Relaxed structures from a DFT study of SiH4 adsorbed on Ru(0001) precovered with 3.1 Me-amd per nm²

They can include metastable forms and reference structures, such as a clean host or a free molecule. Learned potentials proposed many of the starting structures, and made any amorphous part.

A slab (C20H49N10Ru100Si), relaxed in rev-vdW-DF2 with the first 50 atoms held:
180
Lattice="13.5531 0 0 -6.7765 11.7373 0 0 0 27.5" pbc="T T F"
Ru 0 1.565 6
Ru 2.711 1.565 6
Ru 5.421 1.565 6
Ru 8.132 1.565 6
Ru 10.842 1.565 6
Ru -1.355 3.912 6
Ru 1.355 3.912 6
Ru 4.066 3.912 6
Ru 6.777 3.912 6
Ru 9.487 3.912 6
Ru -2.711 6.26 6
Ru 0 6.26 6
Ru 2.711 6.26 6
Ru 5.421 6.26 6
Ru 8.132 6.26 6
Ru -4.066 8.607 6
Ru -1.355 8.607 6
Ru 1.355 8.607 6
Ru 4.066 8.607 6
Ru 6.776 8.607 6
Ru -5.421 10.955 6
Ru -2.711 10.955 6
Ru 0 10.955 6
Ru 2.711 10.955 6
Ru 5.421 10.955 6
Ru 1.355 0.782 8.138
Ru 4.066 0.782 8.138
Ru 6.777 0.782 8.138
Ru 9.487 0.782 8.138
Ru 12.198 0.782 8.138
Ru 0 3.13 8.138
Ru 2.711 3.13 8.138
Ru 5.421 3.13 8.138
Ru 8.132 3.13 8.138
Ru 10.843 3.13 8.138
Ru -1.355 5.477 8.138
Ru 1.355 5.477 8.138
Ru 4.066 5.477 8.138
Ru 6.777 5.477 8.138
Ru 9.487 5.477 8.138
Ru -2.711 7.825 8.138
Ru 0 7.825 8.138
Ru 2.711 7.825 8.138
Ru 5.421 7.825 8.138
Ru 8.132 7.825 8.138
Ru -4.066 10.172 8.138
Ru -1.355 10.172 8.138
Ru 1.355 10.172 8.138
Ru 4.066 10.172 8.138
Ru 6.777 10.172 8.138
Ru -0.035 6.273 10.247
Ru 2.713 6.26 10.25
Ru 5.425 6.251 10.245
Ru 4.066 8.608 10.236
Ru 8.137 1.548 10.27
Ru -0.003 1.576 10.278
Ru 2.705 1.578 10.284
Ru 5.406 1.569 10.277
Ru 10.838 1.555 10.272
Ru -1.357 3.918 10.282
Ru 1.36 3.907 10.263
Ru 4.061 3.902 10.277
Ru 6.763 3.916 10.269
Ru 9.498 3.913 10.267
Ru -2.721 6.261 10.275
Ru 8.132 6.26 10.269
Ru -4.074 8.604 10.278
Ru -1.362 8.612 10.273
Ru 1.342 8.621 10.279
Ru 6.777 8.609 10.287
Ru -5.423 10.949 10.277
Ru -2.717 10.952 10.269
Ru 0 10.966 10.294
Ru 2.696 10.954 10.284
Ru 5.438 10.95 10.27
Ru 1.344 0.766 12.304
Ru 12.223 0.806 12.312
Ru 10.864 3.1 12.311
Ru 8.167 3.16 12.283
Ru 6.771 5.436 12.304
Ru 1.347 5.5 12.305
Ru 9.456 5.454 12.312
Ru -0.013 7.834 12.309
Ru -4.063 10.194 12.301
Ru -1.358 10.179 12.306
Ru 4.049 0.754 12.413
Ru 6.728 0.829 12.358
Ru 9.481 0.767 12.408
Ru 0.007 3.131 12.386
Ru 5.454 3.088 12.369
Ru 4.019 5.431 12.357
Ru -1.415 5.488 12.414
Ru 5.462 7.727 12.369
Ru -2.688 7.824 12.383
Ru 2.629 7.791 12.368
Ru 8.119 7.812 12.397
Ru 1.324 10.193 12.415
Ru 4.092 10.241 12.351
Ru 6.817 10.166 12.422
Ru 2.705 3.122 12.572
H 5.448 7.357 14.015
H 2.495 7.696 14.043
Si 4.072 8.599 14.038
H 4.196 10.407 14.018
N 1.211 3.424 14.068
N 3.24 4.567 14.077
N 6.17 2.058 14.236
C 1.783 4.775 14.246
H 8.087 3.036 14.297
N 9.4 0.578 14.503
N 4.214 0.84 14.523
N -1.83 5.543 14.5
N -2.383 7.78 14.451
N 7.954 7.857 14.492
H -2.188 9.852 14.517
N 6.972 9.964 14.541
N 1.367 10.364 14.523
H 8.924 6.002 14.629
H 13.021 0.17 14.69
H 10.18 2.482 14.667
H -1.476 3.5 14.675
H 0.053 8.744 14.659
H -4.251 11.385 14.812
H 1.025 1.538 14.941
C 7.247 2.727 14.965
H 5.107 4.338 14.983
C 5.244 1.456 15.058
C -2.13 6.675 15.148
C -2.599 9.03 15.138
C 10.175 1.55 15.249
C 8.224 6.623 15.214
C 7.387 8.857 15.172
C 2.068 11.3 15.17
C 1.123 2.581 15.257
C -1.764 4.342 15.318
C 4.063 4.481 15.283
H 0.339 5.928 15.345
H 7.299 6.024 15.342
H -3.676 9.223 15.257
C 0.683 9.356 15.323
C 3.28 0.166 15.421
H 11.23 1.243 15.374
C 6.444 11.053 15.354
H 6.91 3.657 15.457
C 1.365 5.565 15.468
H 4.075 8.615 15.546
H 2.014 6.444 15.571
H 7.714 2.067 15.708
H 10.814 4.113 15.784
H 1.384 8.665 15.828
H 5.485 10.789 15.84
H 2.017 2.689 15.891
H 0.243 2.838 15.872
H 3.998 5.425 15.854
H 3.755 3.656 15.95
H 2.76 0.874 16.081
H -1.019 4.426 16.128
H -2.099 9.097 16.118
H 0.026 9.81 16.088
H -2.989 11.17 16.063
H -6.401 11.387 16.136
H 9.759 1.78 16.247
H 8.67 6.792 16.208
H 1.437 4.978 16.405
C 5.445 1.476 16.556
C -2.187 6.665 16.663
C 7.186 8.698 16.667
C 2.29 11.196 16.668
H 6.16 0.689 16.852
H 5.848 2.434 16.904
H 6.653 7.758 16.875
H 3.342 11.401 16.91
H -2.744 5.789 17.021
H 2.048 10.201 17.049
H 4.511 1.29 17.093
H -1.173 6.598 17.094
H -2.675 7.553 17.072
H 6.604 9.514 17.101
H 8.46 0.192 17.227
H 8.151 8.649 17.197

A slab (C20H49N10Ru100Si), relaxed in rev-vdW-DF2 with the first 50 atoms held:
180
Lattice="13.5531 0 0 -6.7765 11.7373 0 0 0 27.5" pbc="T T F"
Ru 0 1.565 6
Ru 2.711 1.565 6
Ru 5.421 1.565 6
Ru 8.132 1.565 6
Ru 10.842 1.565 6
Ru -1.355 3.912 6
Ru 1.355 3.912 6
Ru 4.066 3.912 6
Ru 6.777 3.912 6
Ru 9.487 3.912 6
Ru -2.711 6.26 6
Ru 0 6.26 6
Ru 2.711 6.26 6
Ru 5.421 6.26 6
Ru 8.132 6.26 6
Ru -4.066 8.607 6
Ru -1.355 8.607 6
Ru 1.355 8.607 6
Ru 4.066 8.607 6
Ru 6.776 8.607 6
Ru -5.421 10.955 6
Ru -2.711 10.955 6
Ru 0 10.955 6
Ru 2.711 10.955 6
Ru 5.421 10.955 6
Ru 1.355 0.782 8.138
Ru 4.066 0.782 8.138
Ru 6.777 0.782 8.138
Ru 9.487 0.782 8.138
Ru 12.198 0.782 8.138
Ru 0 3.13 8.138
Ru 2.711 3.13 8.138
Ru 5.421 3.13 8.138
Ru 8.132 3.13 8.138
Ru 10.843 3.13 8.138
Ru -1.355 5.477 8.138
Ru 1.355 5.477 8.138
Ru 4.066 5.477 8.138
Ru 6.777 5.477 8.138
Ru 9.487 5.477 8.138
Ru -2.711 7.825 8.138
Ru 0 7.825 8.138
Ru 2.711 7.825 8.138
Ru 5.421 7.825 8.138
Ru 8.132 7.825 8.138
Ru -4.066 10.172 8.138
Ru -1.355 10.172 8.138
Ru 1.355 10.172 8.138
Ru 4.066 10.172 8.138
Ru 6.777 10.172 8.138
Ru 0.002 1.561 10.254
Ru 2.714 1.573 10.28
Ru 5.422 1.571 10.271
Ru 8.117 1.576 10.268
Ru 10.845 1.562 10.251
Ru -1.345 3.916 10.266
Ru 1.347 3.901 10.291
Ru 4.064 3.903 10.287
Ru 6.78 3.895 10.274
Ru 9.479 3.921 10.283
Ru 2.715 6.246 10.277
Ru -2.715 6.259 10.257
Ru 0.015 6.264 10.268
Ru 5.41 6.265 10.26
Ru 8.147 6.262 10.268
Ru -4.049 8.609 10.258
Ru -1.341 8.613 10.279
Ru 1.348 8.609 10.277
Ru 4.058 8.614 10.268
Ru 6.788 8.602 10.255
Ru -5.418 10.95 10.267
Ru 2.709 10.946 10.269
Ru -2.703 10.964 10.27
Ru -0.004 10.955 10.297
Ru 5.414 10.951 10.281
Ru 4.086 0.781 12.316
Ru 6.769 0.803 12.317
Ru 9.48 0.806 12.271
Ru 12.191 0.834 12.346
Ru 10.838 3.143 12.271
Ru 4.107 5.427 12.344
Ru -1.336 5.465 12.292
Ru 1.335 5.468 12.311
Ru 6.792 5.496 12.262
Ru -2.702 7.815 12.319
Ru -4.031 10.199 12.326
Ru 1.368 0.76 12.371
Ru -0.031 3.078 12.37
Ru 8.148 3.137 12.398
Ru 2.702 3.162 12.427
Ru 5.406 3.159 12.388
Ru 9.495 5.466 12.425
Ru -0.047 7.817 12.376
Ru 2.679 7.796 12.38
Ru 5.355 7.794 12.364
Ru 8.171 7.809 12.403
Ru -1.339 10.182 12.431
Ru 1.41 10.218 12.368
Ru 3.994 10.2 12.357
Ru 6.76 10.215 12.369
H -4.055 8.598 13.395
H 5.17 7.832 14.065
Si 6.774 8.551 14.104
H 6.434 10.266 14.068
N -0.829 1.891 14.223
N 4.928 4.382 14.227
N 2.781 10.233 14.228
H 9.608 0.631 14.308
H 11.242 3.409 14.334
H 6.78 5.491 14.283
N 1.115 0.646 14.449
N -0.527 7.769 14.412
H 7.468 1.309 14.55
N 8.326 3.207 14.496
N 2.825 3.454 14.536
N 9.414 5.265 14.539
H -1.254 5.79 14.509
N 2.674 7.941 14.483
N -1.093 10.013 14.536
H 5.17 0.292 14.745
H 2.579 5.887 14.701
H -3.911 11.28 14.666
H -3.115 7.08 14.754
H 0.783 3.407 14.888
C 5.976 5.099 14.95
H 0.458 5.963 14.908
C -0.002 1.088 14.98
C 11.722 2.643 14.986
C -0.516 6.456 15.027
C 2.813 9.119 15.035
C 2.935 11.479 14.97
C 3.964 3.864 15.055
C -0.78 8.868 15.143
C 7.627 2.164 15.229
C 8.858 4.231 15.179
C 2.771 6.767 15.327
C -4.769 11.594 15.279
H 10.919 2.024 15.416
C 9.844 6.39 15.366
C -1.29 11.187 15.38
H 3.935 11.56 15.428
C 1.707 3.398 15.473
H 5.575 5.983 15.475
H 6.62 2.478 15.562
H 6.787 8.523 15.621
H 6.501 4.469 15.675
H 8.979 6.97 15.743
H -5.252 10.683 15.678
H 2.16 11.598 15.745
H -1.357 3.232 15.797
H 3.783 6.669 15.757
H -0.359 11.493 15.894
H 2.393 0.448 16.135
H 8.187 1.791 16.105
H 1.73 2.503 16.113
H 1.699 4.28 16.138
H -0.806 6.449 16.09
H -2.067 11.023 16.149
H -3.094 6.075 16.227
H 2.041 6.78 16.156
C -0.363 0.697 16.392
C 3.083 9.286 16.511
H 6.414 11.334 16.474
C 4.181 3.817 16.551
H 12.209 1.067 16.702
C 8.828 4.255 16.697
C -0.701 8.817 16.656
H 4.084 9.724 16.658
H 5.224 3.584 16.794
H 3.549 3.048 17.011
H 3.945 4.78 17.035
H -0.055 8.003 17.003
H 3.055 8.335 17.048
H 2.36 9.966 16.986
H 0.384 1.067 17.114
H 8.219 3.455 17.124
H 9.848 4.157 17.108
H 8.43 5.213 17.063
H -1.699 8.681 17.108
H -0.293 9.755 17.053

A slab (C20H49N10Ru100Si), relaxed in rev-vdW-DF2 with the first 50 atoms held:
180
Lattice="13.5531 0 0 -6.7765 11.7373 0 0 0 27.5" pbc="T T F"
Ru 0 1.565 6
Ru 2.711 1.565 6
Ru 5.421 1.565 6
Ru 8.132 1.565 6
Ru 10.842 1.565 6
Ru -1.355 3.912 6
Ru 1.355 3.912 6
Ru 4.066 3.912 6
Ru 6.777 3.912 6
Ru 9.487 3.912 6
Ru -2.711 6.26 6
Ru 0 6.26 6
Ru 2.711 6.26 6
Ru 5.421 6.26 6
Ru 8.132 6.26 6
Ru -4.066 8.607 6
Ru -1.355 8.607 6
Ru 1.355 8.607 6
Ru 4.066 8.607 6
Ru 6.776 8.607 6
Ru -5.421 10.955 6
Ru -2.711 10.955 6
Ru 0 10.955 6
Ru 2.711 10.955 6
Ru 5.421 10.955 6
Ru 1.355 0.782 8.138
Ru 4.066 0.782 8.138
Ru 6.777 0.782 8.138
Ru 9.487 0.782 8.138
Ru 12.198 0.782 8.138
Ru 0 3.13 8.138
Ru 2.711 3.13 8.138
Ru 5.421 3.13 8.138
Ru 8.132 3.13 8.138
Ru 10.843 3.13 8.138
Ru -1.355 5.477 8.138
Ru 1.355 5.477 8.138
Ru 4.066 5.477 8.138
Ru 6.777 5.477 8.138
Ru 9.487 5.477 8.138
Ru -2.711 7.825 8.138
Ru 0 7.825 8.138
Ru 2.711 7.825 8.138
Ru 5.421 7.825 8.138
Ru 8.132 7.825 8.138
Ru -4.066 10.172 8.138
Ru -1.355 10.172 8.138
Ru 1.355 10.172 8.138
Ru 4.066 10.172 8.138
Ru 6.777 10.172 8.138
Ru -0.032 6.272 10.241
Ru 4.065 8.605 10.238
Ru 8.145 1.549 10.277
Ru 10.834 1.549 10.277
Ru -0.004 1.575 10.276
Ru 2.705 1.577 10.283
Ru 5.407 1.569 10.277
Ru -1.352 3.916 10.264
Ru 1.361 3.901 10.262
Ru 4.058 3.9 10.285
Ru 6.765 3.917 10.273
Ru 9.488 3.917 10.27
Ru 5.427 6.245 10.253
Ru -2.724 6.264 10.26
Ru 2.714 6.256 10.25
Ru 8.138 6.256 10.283
Ru -4.084 8.606 10.27
Ru -1.356 8.621 10.257
Ru 1.342 8.621 10.273
Ru 6.774 8.607 10.291
Ru -5.426 10.95 10.275
Ru 5.437 10.947 10.271
Ru -2.716 10.953 10.265
Ru 0.002 10.968 10.289
Ru 2.7 10.956 10.291
Ru 1.341 0.768 12.303
Ru 12.226 0.8 12.312
Ru 10.878 3.084 12.291
Ru 8.159 3.153 12.287
Ru 6.772 5.431 12.311
Ru 1.336 5.495 12.3
Ru -0.025 7.818 12.301
Ru -4.064 10.197 12.297
Ru -1.36 10.181 12.301
Ru 4.055 0.756 12.41
Ru 6.735 0.828 12.355
Ru 9.49 0.751 12.447
Ru -0.001 3.134 12.384
Ru 5.458 3.088 12.374
Ru 4.014 5.424 12.368
Ru -1.414 5.492 12.36
Ru 9.536 5.483 12.361
Ru 5.446 7.729 12.364
Ru 2.619 7.785 12.366
Ru 8.102 7.807 12.401
Ru -2.707 7.855 12.351
Ru 1.312 10.187 12.406
Ru 4.093 10.231 12.355
Ru 6.824 10.162 12.427
Ru 2.694 3.116 12.594
H 5.385 7.401 14.031
H 2.483 7.672 14.041
Si 4.043 8.595 14.047
H 4.221 10.386 14.025
N 1.166 3.419 14.075
N 3.19 4.578 14.092
N 6.212 2.024 14.232
C 1.728 4.771 14.242
N -2.614 5.491 14.243
H 8.172 2.912 14.282
H 10.483 3.451 14.326
N -2.599 7.781 14.42
N 4.231 0.856 14.517
H 8.015 5.695 14.5
N 7.843 7.78 14.498
N 7.02 9.956 14.544
N 1.283 10.329 14.512
N 9.458 0.455 14.563
H 0.119 8.587 14.601
H 12.923 0.096 14.719
H 11.197 1.589 14.752
H -2.038 9.768 14.764
H -4.316 11.53 14.782
H 0.743 1.613 15.036
C 7.305 2.684 14.95
H 5.031 4.289 15.039
C 10.845 4.253 15.001
C -2.484 6.621 15.014
H -3.755 9.393 14.984
C 5.265 1.459 15.056
C 7.847 6.513 15.223
C 7.414 8.846 15.18
C -2.738 9.009 15.159
C 1.964 11.254 15.193
C 0.907 2.661 15.295
C 3.981 4.449 15.314
H 0.163 5.721 15.344
C 0.598 9.305 15.29
C 3.232 0.271 15.402
C 10.41 1.179 15.4
H 6.993 3.642 15.404
H -1.749 3.915 15.43
C 1.242 5.547 15.447
C 6.499 11.028 15.377
H 1.733 6.528 15.487
H 4.026 8.617 15.557
H 7.746 2.034 15.721
H 6.881 6.325 15.73
H -0.001 3.038 15.802
H 10.083 4.317 15.802
H 3.917 5.382 15.905
H 1.298 8.733 15.929
H -0.196 9.723 15.934
H 2.746 1.034 16.027
H 9.942 2.017 15.95
H 1.741 2.741 16.014
H 3.638 3.614 15.951
H 8.649 6.443 15.98
H 5.64 10.692 15.988
H 10.898 0.527 16.141
H -3.111 11.251 16.076
H -6.297 11.455 16.062
H -2.587 8.904 16.248
H 1.43 5.028 16.407
C -2.185 6.513 16.495
C 5.448 1.523 16.554
H -1.695 5.565 16.736
C 7.336 8.785 16.692
C 1.97 11.204 16.711
H -1.514 7.323 16.81
H 6.195 0.781 16.881
H 5.806 2.509 16.876
H 6.315 8.525 17.021
H 4.516 1.314 17.088
H -3.099 6.576 17.11
H 8.019 8.033 17.1
H 7.588 9.752 17.144
H 2.779 10.547 17.076
H 1.03 10.802 17.104
H 8.903 0.459 17.151

A slab (C20H49N10Ru100Si), relaxed in rev-vdW-DF2 with the first 50 atoms held:
180
Lattice="13.5531 0 0 -6.7765 11.7373 0 0 0 27.5" pbc="T T F"
Ru 0 1.565 6
Ru 2.711 1.565 6
Ru 5.421 1.565 6
Ru 8.132 1.565 6
Ru 10.842 1.565 6
Ru -1.355 3.912 6
Ru 1.355 3.912 6
Ru 4.066 3.912 6
Ru 6.777 3.912 6
Ru 9.487 3.912 6
Ru -2.711 6.26 6
Ru 0 6.26 6
Ru 2.711 6.26 6
Ru 5.421 6.26 6
Ru 8.132 6.26 6
Ru -4.066 8.607 6
Ru -1.355 8.607 6
Ru 1.355 8.607 6
Ru 4.066 8.607 6
Ru 6.776 8.607 6
Ru -5.421 10.955 6
Ru -2.711 10.955 6
Ru 0 10.955 6
Ru 2.711 10.955 6
Ru 5.421 10.955 6
Ru 1.355 0.782 8.138
Ru 4.066 0.782 8.138
Ru 6.777 0.782 8.138
Ru 9.487 0.782 8.138
Ru 12.198 0.782 8.138
Ru 0 3.13 8.138
Ru 2.711 3.13 8.138
Ru 5.421 3.13 8.138
Ru 8.132 3.13 8.138
Ru 10.843 3.13 8.138
Ru -1.355 5.477 8.138
Ru 1.355 5.477 8.138
Ru 4.066 5.477 8.138
Ru 6.777 5.477 8.138
Ru 9.487 5.477 8.138
Ru -2.711 7.825 8.138
Ru 0 7.825 8.138
Ru 2.711 7.825 8.138
Ru 5.421 7.825 8.138
Ru 8.132 7.825 8.138
Ru -4.066 10.172 8.138
Ru -1.355 10.172 8.138
Ru 1.355 10.172 8.138
Ru 4.066 10.172 8.138
Ru 6.777 10.172 8.138
Ru 0 1.556 10.262
Ru 2.714 1.575 10.292
Ru 5.419 1.567 10.283
Ru 8.131 1.564 10.264
Ru 10.84 1.56 10.268
Ru -1.362 3.903 10.264
Ru 1.35 3.912 10.274
Ru 4.067 3.896 10.275
Ru 6.771 3.916 10.277
Ru 9.487 3.912 10.267
Ru -2.728 6.273 10.267
Ru 0.012 6.26 10.271
Ru 2.697 6.261 10.269
Ru 5.428 6.263 10.267
Ru 8.133 6.266 10.274
Ru -4.069 8.604 10.298
Ru -1.363 8.605 10.276
Ru 1.348 8.6 10.265
Ru 4.067 8.608 10.274
Ru 6.777 8.606 10.279
Ru 5.413 10.949 10.279
Ru -5.422 10.954 10.274
Ru -2.712 10.964 10.286
Ru 0 10.955 10.266
Ru 2.716 10.953 10.283
Ru 1.35 0.783 12.307
Ru 6.805 0.776 12.302
Ru 12.21 0.794 12.301
Ru 10.811 3.14 12.306
Ru 8.155 3.15 12.307
Ru -1.385 5.439 12.287
Ru 9.476 5.448 12.319
Ru 4.104 5.511 12.295
Ru 6.784 5.479 12.317
Ru 2.691 7.799 12.31
Ru 5.395 7.793 12.316
Ru 1.349 10.142 12.3
Ru -4.059 10.197 12.317
Ru 4.064 0.817 12.414
Ru 9.489 0.771 12.413
Ru -0.028 3.108 12.388
Ru 5.44 3.122 12.403
Ru 2.642 3.169 12.368
Ru 1.383 5.452 12.377
Ru -2.66 7.833 12.387
Ru -0.017 7.808 12.367
Ru 8.118 7.832 12.417
Ru -1.328 10.171 12.384
Ru 4.026 10.161 12.394
Ru 6.795 10.169 12.389
N -1.393 7.707 14.229
N 2.021 4.399 14.25
H -1.801 5.61 14.29
H 3.976 5.258 14.353
N 9.585 0.584 14.514
N 4.008 1.107 14.503
N 5.468 2.918 14.497
N 0.011 3.265 14.477
N 8.005 8.03 14.509
N -1.03 9.989 14.459
N 6.964 10.108 14.47
N 3.699 10.173 14.472
H 12.472 0.018 14.579
H 6.342 0.255 14.592
H 7.113 4.2 14.627
H 4.735 8.353 14.628
H -4.01 11.165 14.633
H 11.775 2.21 14.655
H 9.097 2.608 14.694
H 8.77 6.092 14.7
C -1.392 6.426 14.94
C 1.005 3.916 15.043
C 3.08 5.083 14.994
C -1.018 8.784 14.994
C 7.588 9.136 15.142
C 3.166 11.2 15.149
C 4.678 2.063 15.159
C 4.067 8.988 15.235
C -0.376 11.068 15.19
C 6.474 11.272 15.192
C 3.198 0.194 15.298
C 9.104 1.702 15.321
C -1.106 2.804 15.294
C 6.299 3.833 15.275
H -0.387 6.134 15.277
C 8.568 6.969 15.335
H 0.486 0.287 15.364
H 2.756 6.075 15.356
H 0.689 10.842 15.353
H 3.181 8.371 15.488
H 5.741 4.723 15.622
H 8.07 1.54 15.679
H -1.696 3.648 15.696
H 2.357 0.713 15.794
H 3.453 4.48 15.838
H -2.089 6.428 15.8
H -4.027 7.268 15.801
H -0.78 2.167 16.136
H 7.874 6.654 16.138
H -2.994 11.406 16.076
H 9.751 1.906 16.194
H 6.765 3.349 16.152
H 4.606 9.233 16.168
H 6.01 11.013 16.161
H -0.854 11.271 16.166
H 0.484 8.023 16.321
C -0.492 8.538 16.387
C 1.045 4.154 16.534
C 7.863 9.275 16.626
C 2.967 11.071 16.648
C 4.564 2.15 16.669
H 1.336 5.189 16.764
H 5.199 6.702 16.859
H -4.663 8.954 16.852
H -0.346 9.467 16.945
H 2.627 10.06 16.909
H 9.003 0.045 17.025
H 3.552 1.89 17.005
H 4.799 3.153 17.041
H 1.788 3.499 17.02
H 0.074 3.964 17.002
H -1.162 7.891 16.968
H -5.799 10.308 16.97
H 5.255 1.445 17.163
H 7.189 8.642 17.226
H 3.91 11.248 17.195
H 3.054 7.109 17.953
Si 4.466 6.675 18.155
H 4.477 5.289 18.706
H 5.128 7.595 19.125
